First-principles data

Formula & Symmetry & System & Functional & Remark & Result \\
\hline
Sr2Mg4Sn3Bi & P-4m2 & - & HSEsol & - & density of states within about 0.4 eV of the Fermi level 0.127 states/eV per atom \\
Ra2ScPtO6 & Fm-3m & Cl(O), 1 in every 24 substituted & HSE12s & doubtful: the cell isn't fully relaxed & density of states within about 0.4 eV of the Fermi level 0.363 states/eV per atom \\
CaC6 & P6_3/mmc & - & r2SCAN & - & density of states within about 0.4 eV of the Fermi level 0.198 states/eV per atom \\
Zr2WSi2 & P4/mbm & - & HSE03 & - & density of states within about 0.4 eV of the Fermi level 0.296 states/eV per atom; highest zone-centre vibration of the computed cell 451.8 cm⁻¹ \\
ZrTi2N4 & Cmcm & Ta substituting for Ti, 1 in 12 & r2SCAN+rVV10 & - & density of states within about 0.4 eV of the Fermi level 0.067 states/eV per atom \\
Pd3NiSe4 & P42/m & Bi substituting for Pd (site 1 of 2), 1 in 12 & PBEsol & - & density of states within about 0.4 eV of the Fermi level 0.302 states/eV per atom \\
NbRuGe & P-6m2 & Ru(Nb)^0, simulation box of 36 atoms & r2SCAN & - & density of states within about 0.4 eV of the Fermi level 0.496 states/eV per atom \\
Ba2YbReO6 & Fm-3m & V(O)^0, simulation box of 40 atoms & mBEEF & - & density of states within about 0.4 eV of the Fermi level 0.581 states/eV per atom \\